{"compound": "CsAgCdTe2", "space_group": "I-4m2, tetragonal", "method": "RS-DDH", "strong-absorption onset (α = 10 μm⁻¹) [eV]": 3.150, "optical reflectivity at a wavelength of 589 nm [%]": 22.54, "refractive index at a wavelength of 589 nm": 2.801, "optical extinction coefficient at a wavelength of 589 nm": 0.133, "refractive index at a wavelength of 193 nm": 1.684, "optical extinction coefficient at a wavelength of 193 nm": 2.177}
{"compound": "Cd2MgSe2Te", "space_group": "P3m1, trigonal", "method": "HSE06", "strong-absorption onset (α = 10 μm⁻¹) [eV]": 3.121, "optical reflectivity at a wavelength of 589 nm [%]": 19.93, "refractive index at a wavelength of 589 nm": 2.602, "optical extinction coefficient at a wavelength of 589 nm": 0.160, "refractive index at a wavelength of 193 nm": 1.959, "optical extinction coefficient at a wavelength of 193 nm": 1.841}
{"compound": "Cs4Ag2PBi", "space_group": "Amm2, orthorhombic", "method": "MS0", "strong-absorption onset (α = 10 μm⁻¹) [eV]": 1.997, "optical reflectivity at a wavelength of 589 nm [%]": 33.03, "refractive index at a wavelength of 589 nm": 3.574, "optical extinction coefficient at a wavelength of 589 nm": 0.652, "refractive index at a wavelength of 193 nm": 1.027, "optical extinction coefficient at a wavelength of 193 nm": 1.009}
{"compound": "HgPbS", "space_group": "P3m1, trigonal", "method": "r²SCAN+rVV10", "strong-absorption onset (α = 10 μm⁻¹) [eV]": 1.473, "optical reflectivity at a wavelength of 589 nm [%]": 45.57, "refractive index at a wavelength of 589 nm": 4.547, "optical extinction coefficient at a wavelength of 589 nm": 1.627, "refractive index at a wavelength of 193 nm": 0.878, "optical extinction coefficient at a wavelength of 193 nm": 1.840}
{"compound": "CaMgGe", "space_group": "P-62m, hexagonal", "system": "+2.4% uniaxial strain along [0001], other dimensions held", "method": "SOGGA11", "strong-absorption onset (α = 10 μm⁻¹) [eV]": 1.472, "optical reflectivity at a wavelength of 589 nm [%]": 57.94, "refractive index at a wavelength of 589 nm": 4.554, "optical extinction coefficient at a wavelength of 589 nm": 3.531, "refractive index at a wavelength of 193 nm": 0.817, "optical extinction coefficient at a wavelength of 193 nm": 1.694}
{"compound": "PbGe3Te4", "space_group": "R3m, rhombohedral", "system": "at 2 GPa", "method": "r2SCAN", "strong-absorption onset (α = 10 μm⁻¹) [eV]": 1.101, "optical reflectivity at a wavelength of 589 nm [%]": 60.16, "refractive index at a wavelength of 589 nm": 5.088, "optical extinction coefficient at a wavelength of 589 nm": 3.744, "refractive index at a wavelength of 193 nm": 0.972, "optical extinction coefficient at a wavelength of 193 nm": 1.968}
{"compound": "ordered Mg0.5Hg0.5GeP2", "space_group": "I-4, tetragonal", "system": "+2.4% uniaxial strain along [001]", "method": "PBEsol", "strong-absorption onset (α = 10 μm⁻¹) [eV]": 1.753, "optical reflectivity at a wavelength of 589 nm [%]": 45.45, "refractive index at a wavelength of 589 nm": 4.353, "optical extinction coefficient at a wavelength of 589 nm": 1.806, "refractive index at a wavelength of 193 nm": 1.443, "optical extinction coefficient at a wavelength of 193 nm": 2.444}
{"compound": "perovskite YScO3", "system": "-3% uniaxial strain along [001], other dimensions held", "method": "HSE12s", "strong-absorption onset (α = 10 μm⁻¹) [eV]": 7.132, "optical reflectivity at a wavelength of 589 nm [%]": 10.82, "refractive index at a wavelength of 589 nm": 1.981, "optical extinction coefficient at a wavelength of 589 nm": 0.000, "refractive index at a wavelength of 193 nm": 2.421, "optical extinction coefficient at a wavelength of 193 nm": 0.000}
{"compound": "NaBrF2", "space_group": "R-3m", "system": "-1.2% biaxial strain in the (0001) plane", "method": "r2SCAN", "strong-absorption onset (α = 10 μm⁻¹) [eV]": 5.371, "optical reflectivity at a wavelength of 589 nm [%]": 6.573, "refractive index at a wavelength of 589 nm": 1.690, "optical extinction coefficient at a wavelength of 589 nm": 0.001, "refractive index at a wavelength of 193 nm": 2.627, "optical extinction coefficient at a wavelength of 193 nm": 1.628}
{"compound": "Na3SF", "space_group": "Pm-3m, cubic", "method": "GW (G0W0@r²SCAN)", "strong-absorption onset (α = 10 μm⁻¹) [eV]": 5.573, "optical reflectivity at a wavelength of 589 nm [%]": 6.812, "refractive index at a wavelength of 589 nm": 1.706, "optical extinction coefficient at a wavelength of 589 nm": 0.000, "refractive index at a wavelength of 193 nm": 2.172, "optical extinction coefficient at a wavelength of 193 nm": 0.345}
{"compound": "LaInCu2Te4", "space_group": "P2/m, monoclinic", "method": "r2SCAN", "strong-absorption onset (α = 10 μm⁻¹) [eV]": 1.423, "optical reflectivity at a wavelength of 589 nm [%]": 35.27, "refractive index at a wavelength of 589 nm": 3.548, "optical extinction coefficient at a wavelength of 589 nm": 1.114, "refractive index at a wavelength of 193 nm": 1.477, "optical extinction coefficient at a wavelength of 193 nm": 1.975}
{"compound": "K2NiF4-type Ca2GeO4", "system": "-0.75% biaxial strain in the (100) plane", "method": "HSE06", "strong-absorption onset (α = 10 μm⁻¹) [eV]": 6.632, "optical reflectivity at a wavelength of 589 nm [%]": 8.606, "refractive index at a wavelength of 589 nm": 1.830, "optical extinction coefficient at a wavelength of 589 nm": 0.000, "refractive index at a wavelength of 193 nm": 2.189, "optical extinction coefficient at a wavelength of 193 nm": 0.115}
{"compound": "Sb2STe2", "space_group": "P2/m, monoclinic", "system": "+2% uniaxial strain along [010], other dimensions held", "method": "HSE06+D3", "strong-absorption onset (α = 10 μm⁻¹) [eV]": 1.206, "optical reflectivity at a wavelength of 589 nm [%]": 56.20, "refractive index at a wavelength of 589 nm": 5.214, "optical extinction coefficient at a wavelength of 589 nm": 3.001, "refractive index at a wavelength of 193 nm": 1.090, "optical extinction coefficient at a wavelength of 193 nm": 1.734}
{"compound": "SrTa2O6", "space_group": "P4/mmm, tetragonal", "system": "+2% biaxial strain in the (001) plane", "method": "TPSS", "strong-absorption onset (α = 10 μm⁻¹) [eV]": 3.335, "optical reflectivity at a wavelength of 589 nm [%]": 17.51, "refractive index at a wavelength of 589 nm": 2.439, "optical extinction coefficient at a wavelength of 589 nm": 0.000, "refractive index at a wavelength of 193 nm": 0.803, "optical extinction coefficient at a wavelength of 193 nm": 1.084}
{"compound": "InSe", "space_group": "P41212", "method": "HSE06", "strong-absorption onset (α = 10 μm⁻¹) [eV]": 2.478, "optical reflectivity at a wavelength of 589 nm [%]": 24.33, "refractive index at a wavelength of 589 nm": 2.947, "optical extinction coefficient at a wavelength of 589 nm": 0.003, "refractive index at a wavelength of 193 nm": 1.595, "optical extinction coefficient at a wavelength of 193 nm": 1.555}
{"compound": "AgInS2O8", "space_group": "C2/m", "method": "r2SCAN", "strong-absorption onset (α = 10 μm⁻¹) [eV]": 5.987, "optical reflectivity at a wavelength of 589 nm [%]": 6.797, "refractive index at a wavelength of 589 nm": 1.705, "optical extinction coefficient at a wavelength of 589 nm": 0.000, "refractive index at a wavelength of 193 nm": 1.947, "optical extinction coefficient at a wavelength of 193 nm": 0.202}
{"compound": "Ga6As3P2Sb", "space_group": "Cm", "system": "+2% uniaxial strain along [001]", "method": "r2SCAN", "strong-absorption onset (α = 10 μm⁻¹) [eV]": 1.605, "optical reflectivity at a wavelength of 589 nm [%]": 41.82, "refractive index at a wavelength of 589 nm": 4.182, "optical extinction coefficient at a wavelength of 589 nm": 1.378, "refractive index at a wavelength of 193 nm": 1.184, "optical extinction coefficient at a wavelength of 193 nm": 2.553}
{"compound": "ordered Hf2Zr0.5Ti0.5N2O3", "space_group": "Cm, monoclinic", "method": "r2SCAN", "strong-absorption onset (α = 10 μm⁻¹) [eV]": 2.944, "optical reflectivity at a wavelength of 589 nm [%]": 18.79, "refractive index at a wavelength of 589 nm": 2.530, "optical extinction coefficient at a wavelength of 589 nm": 0.000, "refractive index at a wavelength of 193 nm": 2.479, "optical extinction coefficient at a wavelength of 193 nm": 1.087}
{"compound": "ZrPt2S4Se2", "space_group": "P3m1, trigonal", "method": "rev-vdW-DF2", "strong-absorption onset (α = 10 μm⁻¹) [eV]": 1.181, "optical reflectivity at a wavelength of 589 nm [%]": 49.63, "refractive index at a wavelength of 589 nm": 3.620, "optical extinction coefficient at a wavelength of 589 nm": 2.721, "refractive index at a wavelength of 193 nm": 1.886, "optical extinction coefficient at a wavelength of 193 nm": 1.883}
{"compound": "Rb2KCu3P2", "space_group": "R-3m, rhombohedral", "method": "HSE06", "strong-absorption onset (α = 10 μm⁻¹) [eV]": 2.784, "optical reflectivity at a wavelength of 589 nm [%]": 21.01, "refractive index at a wavelength of 589 nm": 2.693, "optical extinction coefficient at a wavelength of 589 nm": 0.003, "refractive index at a wavelength of 193 nm": 1.243, "optical extinction coefficient at a wavelength of 193 nm": 1.218}
{"compound": "Cs2CdSbH", "space_group": "P21/m, monoclinic", "system": "on the lattice of Cs2CdAsH", "method": "r2SCAN", "strong-absorption onset (α = 10 μm⁻¹) [eV]": 1.920, "optical reflectivity at a wavelength of 589 nm [%]": 26.86, "refractive index at a wavelength of 589 nm": 2.982, "optical extinction coefficient at a wavelength of 589 nm": 0.674, "refractive index at a wavelength of 193 nm": 1.216, "optical extinction coefficient at a wavelength of 193 nm": 1.447}
{"compound": "Ge2SiN4", "space_group": "I-42d", "system": "+2% uniaxial strain along [001]", "method": "r2SCAN", "strong-absorption onset (α = 10 μm⁻¹) [eV]": 4.835, "optical reflectivity at a wavelength of 589 nm [%]": 15.15, "refractive index at a wavelength of 589 nm": 2.275, "optical extinction coefficient at a wavelength of 589 nm": 0.000, "refractive index at a wavelength of 193 nm": 2.709, "optical extinction coefficient at a wavelength of 193 nm": 0.798}
{"compound": "ZnSiP2", "space_group": "Pna21, orthorhombic", "method": "MS2", "strong-absorption onset (α = 10 μm⁻¹) [eV]": 3.004, "optical reflectivity at a wavelength of 589 nm [%]": 29.70, "refractive index at a wavelength of 589 nm": 3.395, "optical extinction coefficient at a wavelength of 589 nm": 0.000, "refractive index at a wavelength of 193 nm": 1.763, "optical extinction coefficient at a wavelength of 193 nm": 2.691, "lab value": "ZnSiP2 (I-42d): refractive index = 3.06 (at 900 nm, in the basal plane, 300 K)"}
{"compound": "wurtzite GaAs", "space_group": "P63mc, hexagonal", "system": "+1.8% shear strain between [0001] and [1-100]", "method": "PBEsol", "strong-absorption onset (α = 10 μm⁻¹) [eV]": 1.941, "optical reflectivity at a wavelength of 589 nm [%]": 40.20, "refractive index at a wavelength of 589 nm": 4.354, "optical extinction coefficient at a wavelength of 589 nm": 0.677, "refractive index at a wavelength of 193 nm": 1.017, "optical extinction coefficient at a wavelength of 193 nm": 2.550, "lab value": "unstrained GaAs (F-43m): refractive index = 3.3 (below the gap)"}